DFT results

Q: What does HSEsol give for CaHf4Zn5 (space group P4/mmm)?
A: The D(E) averaged from about 0.2 eV below to about 0.2 eV above E$_{F}$ is 0.250 states/eV per atom.

Task: estimate the r²SCAN result for ScMo$_{5}$(100) (space group Cmmm, no. 65) (slab thickness = 11.1 Å).
Answer: D(E) averaged from about 0.2 eV below to about 0.2 eV above E$_{F}$ 0.774 states/eV per atom

Task: estimate the GGA-PBEsol result for Ru$_{4}$FeAl$_{5}$ (space group P4/mmm, no. 123).
Answer: D(E) averaged from about 0.2 eV below to about 0.2 eV above E$_{F}$ 0.838 states/eV per atom, spin polarization near the Fermi level -16.49 %, shear modulus (VRH average) 111.0 GPa, Hill-averaged Young's modulus 282.4 GPa, single-crystal elastic constant C11 312.3 GPa and single-crystal elastic constant C12 144.9 GPa

Task: estimate the HSE result for VW(110) (space group P4/nmm, no. 129) (slab thickness = 8.7 Å).
Answer: D(E) averaged from about 0.2 eV below to about 0.2 eV above E$_{F}$ 0.662 states/eV per atom

Q: What does vdW-DF3-opt1 give for the (11-20) surface of Zr2Mo2C3 (space group R3m) (7.9 Å film)?
A: The D(E) averaged from about 0.2 eV below to about 0.2 eV above E$_{F}$ is 0.678 states/eV per atom.

Task: estimate the BEEF-vdW result for PdNi$_{2}$Sn$_{4}$(001) (space group C2/m, no. 12) (slab thickness = 10.1 Å).
Answer: D(E) averaged from about 0.2 eV below to about 0.2 eV above E$_{F}$ 0.586 states/eV per atom

Task: estimate the LDA result for the (10-10) surface of Ca5ZnPb3 (space group P63/mcm) (8.1 Å film).
Answer: D(E) averaged from about 0.2 eV below to about 0.2 eV above E$_{F}$ 0.963 states/eV per atom

Task: estimate the vdW-DF result for a film, in (100) orientation, of MgAg$_{2}$Cu (t$_{film}$ ≈ 10 Å, surface ∥ parent {110}_tet, Au replacing the outermost Ag).
Answer: D(E) averaged from about 0.2 eV below to about 0.2 eV above E$_{F}$ 0.329 states/eV per atom

Q: What does rev-vdW-DF2 give for the (111) surface of Co3Ni (space group Pm-3m) (4.0 Å film)?
A: The D(E) averaged from about 0.2 eV below to about 0.2 eV above E$_{F}$ is 1.177 states/eV per atom, the spin polarization near the Fermi level is -75.51 % and the maximum atom-resolved spin moment is 1.667 μ_B.

Q: What does r²SCAN give for AgAl$_{7}$(11-20) (space group R-3m, no. 166) (slab thickness = 7.2 Å)?
A: The D(E) averaged from about 0.2 eV below to about 0.2 eV above E$_{F}$ is 0.354 states/eV per atom.

Q: What does GGA-PBEsol give for a film, in (100) orientation, of Ru$_{4}$Ni$_{3}$ (t$_{film}$ ≈ 8 Å, surface ∥ parent {221}_cubic)?
A: The D(E) averaged from about 0.2 eV below to about 0.2 eV above E$_{F}$ is 1.427 states/eV per atom.

Task: estimate the HSE result for CoCuAl(100) (space group P2$_{1}$/m, no. 11) (slab thickness = 7.7 Å).
Answer: D(E) averaged from about 0.2 eV below to about 0.2 eV above E$_{F}$ 0.292 states/eV per atom, spin polarization near the Fermi level -4.00 % and maximum atom-resolved spin moment 1.934 μ_B

Task: estimate the HISS+SOC result for TaNb$_{2}$(001) (space group I4/mmm, no. 139) (slab thickness = 4.9 Å).
Answer: D(E) averaged from about 0.2 eV below to about 0.2 eV above E$_{F}$ 0.643 states/eV per atom

Task: estimate the r²SCAN result for the (11-20) surface of Ta2CN (space group P-6m2) (8.9 Å film).
Answer: D(E) averaged from about 0.2 eV below to about 0.2 eV above E$_{F}$ 0.456 states/eV per atom

Task: estimate the rMGGAC result for VCr (space group Imma, no. 74).
Answer: D(E) averaged from about 0.2 eV below to about 0.2 eV above E$_{F}$ 0.818 states/eV per atom and average Fermi velocity 3.912 10⁵ m/s

Q: What does GGA-PBEsol give for Sc$_{6}$As$_{2}$S(010) (space group C2/m, no. 12) (slab thickness = 7.4 Å)?
A: The D(E) averaged from about 0.2 eV below to about 0.2 eV above E$_{F}$ is 1.228 states/eV per atom.

Task: estimate the HSE result for Ni$_{2}$GaP(001) (space group P2$_{1}$/c, no. 14) (slab thickness = 7.8 Å).
Answer: D(E) averaged from about 0.2 eV below to about 0.2 eV above E$_{F}$ 0.373 states/eV per atom

Task: estimate the r²SCAN result for BaFeRhP$_{2}$ (space group I-4m2, no. 119).
Answer: D(E) averaged from about 0.2 eV below to about 0.2 eV above E$_{F}$ 0.364 states/eV per atom

Q: What does GGA-PBEsol give for Ti$_{2}$In$_{2}$N (space group R-3m, no. 166)?
A: The D(E) averaged from about 0.2 eV below to about 0.2 eV above E$_{F}$ is 0.539 states/eV per atom, the shear modulus (VRH average) is 56.59 GPa, the Hill-averaged Young's modulus is 145.5 GPa, the single-crystal elastic constant C11 is 184.6 GPa, the single-crystal elastic constant C12 is 39.09 GPa and the single-crystal elastic constant C13 is 92.88 GPa.

Q: What does GGA-PBEsol give for the (110) surface of RuCuZn2 (space group Fm-3m) (4.2 Å film)?
A: The D(E) averaged from about 0.2 eV below to about 0.2 eV above E$_{F}$ is 0.726 states/eV per atom.

Task: estimate the GGA-PBEsol result for Au$_{4}$CuGa$_{2}$(110) (space group Pbam, no. 55) (slab thickness = 10.9 Å).
Answer: D(E) averaged from about 0.2 eV below to about 0.2 eV above E$_{F}$ 0.322 states/eV per atom

Task: estimate the MS-B86bl result for Pt$_{3}$In(100) (space group I4/mmm, no. 139) (slab thickness = 8.1 Å).
Answer: D(E) averaged from about 0.2 eV below to about 0.2 eV above E$_{F}$ 0.833 states/eV per atom

Q: What does r²SCAN+SOC give for YRh$_{2}$B$_{2}$C(100) (space group I4/mmm, no. 139) (slab thickness = 7.5 Å)?
A: The D(E) averaged from about 0.2 eV below to about 0.2 eV above E$_{F}$ is 0.301 states/eV per atom.

Task: estimate the TM result for Ti$_{6}$C$_{3}$O$_{2}$(110) (space group C2/m, no. 12) (slab thickness = 4.3 Å).
Answer: D(E) averaged from about 0.2 eV below to about 0.2 eV above E$_{F}$ 0.795 states/eV per atom